Simulation summary

PBE+U run on AlCr3Li4O8 (C2) finished: a = 10.25 angstrom, unit cell dimension b = 5.842 angstrom, c = 5.073 angstrom, lattice angle β of the conventional cell = 109.3 deg
r²SCAN run on rock-salt CdTe (Fm-3m) finished: a = 6.085 angstrom, ρ = 7.077 g/cc, mean nearest-neighbour distance = 3.042 angstrom, minimum first-shell distance around Cd = 3.042 angstrom, distance from cadmium to the furthest atom in its first coordination sphere = 3.042 angstrom [measured: CdTe (F-43m): density = 5.85 g/cm³ (polycrystal, hot-pressed)]
GGA-PBE run on AsMn2SbO6 (R3m), (0001) in-plane biaxial strain of -1.5% finished: a = 5.508 angstrom, c = 14.79 angstrom, ρ = 5.163 g/cc, mean nearest-neighbour distance = 1.917 angstrom, minimum first-shell distance around As = 1.865 angstrom, distance from arsenic to the furthest atom in its first coordination sphere = 1.865 angstrom
GGA-PBEsol run on zinc-blende AlAs (F-43m) finished: a = 5.681 angstrom, ρ = 3.691 g/cc, mean nearest-neighbour distance = 2.460 angstrom, minimum first-shell distance around As = 2.460 angstrom, distance from arsenic to the furthest atom in its first coordination sphere = 2.460 angstrom [measured: a = 5.7 Å (zinc blende), density = 3.76 g/cm³ (zincblende, calculated from lattice parameter)]
GGA-PBE run on Al4GaBN6 (Cm), at p = 9 GPa finished: a = 11.11 angstrom, unit cell dimension b = 3.020 angstrom, c = 7.121 angstrom, ρ = 3.917 g/cc, mean nearest-neighbour distance = 1.774 angstrom, minimum first-shell distance around N = 1.565 angstrom
GGA-PBE run on IrPt3Si4 (Pm), -2.25% biaxial strain in the (001) plane finished: a = 5.416 angstrom, unit cell dimension b = 3.536 angstrom, c = 6.146 angstrom, ρ = 12.55 g/cc, mean nearest-neighbour distance = 2.415 angstrom, minimum first-shell distance around Ir = 2.409 angstrom
GGA-PBE run on GaScP2 (P3m1), at p = 6 GPa finished: a = 3.903 angstrom, c = 6.640 angstrom, ρ = 3.349 g/cc, mean nearest-neighbour distance = 2.379 angstrom, mean Sc-site bond distance (CN = 4) = 2.488 angstrom
GGA-PBE run on Ga2ScN3 (P63mc) finished: a = 3.317 angstrom, c = 16.02 angstrom, ρ = 4.929 g/cc, mean nearest-neighbour distance = 1.993 angstrom, minimum first-shell distance around Ga = 1.966 angstrom, distance from gallium to the furthest atom in its first coordination sphere = 2.011 angstrom
PBE+D3(BJ) run on WVS4 (P-3m1), -2% biaxial strain in the (0001) plane finished: a = 3.084 angstrom, c = 23.86 angstrom, ρ = 6.136 g/cc, mean nearest-neighbour distance = 2.359 angstrom, minimum first-shell distance around S = 2.324 angstrom, distance from sulfur to the furthest atom in its first coordination sphere = 2.393 angstrom
GGA-PBE run on WTiN2 (R-3m) finished: a = 3.007 angstrom, c = 15.19 angstrom, ρ = 10.88 g/cc, mean nearest-neighbour distance = 2.133 angstrom
GGA-PBEsol run on Ga5Cl9 (R-3c), at p = 6 GPa finished: a = 11.08 angstrom, c = 15.59 angstrom, ρ = 4.011 g/cc, mean nearest-neighbour distance = 2.438 angstrom, mean distance between the Ga site and its first-shell neighbors = 2.963 angstrom
GGA-PBEsol run on WNb3HfC5 (R3m) finished: a = 3.153 angstrom, c = 38.51 angstrom, ρ = 10.53 g/cc, mean nearest-neighbour distance = 2.213 angstrom
GGA-PBE run on Ti8Si7Ge (P2/m), under uniaxial strain of +2.4% in the [100] direction finished: a = 4.344 angstrom, unit cell dimension b = 7.282 angstrom, c = 7.596 angstrom, ρ = 4.522 g/cc, mean nearest-neighbour distance = 2.618 angstrom, minimum first-shell distance around Si = 2.598 angstrom
GGA-PBEsol run on MoW (R-3m), at p = 6 GPa finished: a = 2.945 angstrom, c = 12.43 angstrom, ρ = 14.93 g/cc, mean nearest-neighbour distance = 2.680 angstrom, minimum first-shell distance around W = 2.680 angstrom, distance from tungsten to the furthest atom in its first coordination sphere = 2.945 angstrom
GGA-PBEsol run on PtIrSi2 (Pmn21) finished: a = 3.543 angstrom, unit cell dimension b = 5.424 angstrom, c = 6.023 angstrom, ρ = 12.73 g/cc, mean nearest-neighbour distance = 2.403 angstrom, minimum first-shell distance around Pt = 2.402 angstrom
r²SCAN run on Al2YLaO6 (P-3m1) finished: a = 3.586 angstrom, c = 11.34 angstrom, ρ = 4.968 g/cc, mean nearest-neighbour distance = 1.943 angstrom
PBE+D3(BJ) run on TaInS2Se2 (Pm), (100) in-plane biaxial strain of +0.5% finished: a = 5.818 angstrom, unit cell dimension b = 3.634 angstrom, c = 6.717 angstrom, ρ = 6.062 g/cc, mean nearest-neighbour distance = 2.526 angstrom, minimum first-shell distance around Ta = 2.400 angstrom
PBE+U run on GdBaSi4N7 (P63mc) finished: a = 6.128 angstrom, c = 9.989 angstrom
GGA-PBE run on A-type Y2O3 (P-3m1), at p = 3 GPa finished: a = 3.652 angstrom, c = 5.829 angstrom, ρ = 5.568 g/cc, mean nearest-neighbour distance = 2.268 angstrom, mean Y-site bond distance (CN = 7) = 2.369 angstrom [measured: Y2O3 (cubic, Ia-3) at ambient pressure: density = 5.03 g/cm³ (X-ray density)]
GGA-PBE run on MoWSi4 (C2/m), (001) in-plane biaxial strain of +2.25% finished: a = 8.705 angstrom, unit cell dimension b = 3.298 angstrom, c = 6.416 angstrom, ρ = 7.674 g/cc, mean nearest-neighbour distance = 2.636 angstrom, minimum first-shell distance around W = 2.638 angstrom
r²SCAN run on chalcopyrite MgGeAs2 finished: a = 5.957 angstrom, c = 11.11 angstrom, ρ = 4.158 g/cc, mean nearest-neighbour distance = 2.482 angstrom
GGA-PBEsol run on chalcopyrite AgInS2 (I-42d), +1% biaxial strain in the (110) plane finished: a = 5.798 angstrom, c = 11.44 angstrom, ρ = 4.954 g/cc, mean nearest-neighbour distance = 2.490 angstrom, minimum first-shell distance around S = 2.481 angstrom, distance from sulfur to the furthest atom in its first coordination sphere = 2.518 angstrom [measured: unstrained AgInS2 (chalcopyrite, I-42d): density = 5 g/cm³ (X-ray); unstrained AgInS2 (chalcopyrite, L.T., I-42d): a = 5.828, c = 11.19 Å (298 K)]
GGA-PBE run on Pd3PtSr2As4 (Cm), (001) in-plane biaxial strain of +2.4% finished: a = 11.44 angstrom, unit cell dimension b = 4.583 angstrom, c = 8.913 angstrom, ρ = 7.718 g/cc, mean nearest-neighbour distance = 2.693 angstrom, minimum first-shell distance around Pt = 2.514 angstrom
rev-vdW-DF2 run on Mo3WSe2Te6 (P3m1), under uniaxial strain of -1.5% in the [1-100] direction finished: a = 3.440 angstrom, c = 27.68 angstrom, ρ = 8.092 g/cc, mean nearest-neighbour distance = 2.662 angstrom, minimum first-shell distance around Te = 2.710 angstrom, distance from tellurium to the furthest atom in its first coordination sphere = 2.731 angstrom